zinc-blende indium phosphide, K substitutional on In, charge -2, K relaxed off the site by PBEsol => on-site force constant of K (softest direction) 2.5 eV/Å², on-site force constant of K (intermediate direction) 2.5 eV/Å², on-site force constant of K (stiffest direction) 5.7 eV/Å²